We ran DFT-HSE06 on a complex of Co at an interstitial site and a substitutional Ge impurity in Si (silicon) (charge +1, spin 1, about C2v symmetry, nucleus: Si with 4 Si at 2.36 to 2.39 Å and 1 Co at 2.75 Å, 2.75 Å from the atom with the most spin, mean of 4 alike) (remark: the isotropic part lacks core polarization) and found that its Fermi-contact hyperfine coupling a for silicon-29 is -7.78 MHz and its anisotropic HF interaction constant b for ²⁹Si (defined by A∥ = a + 2b) is -0.71 MHz.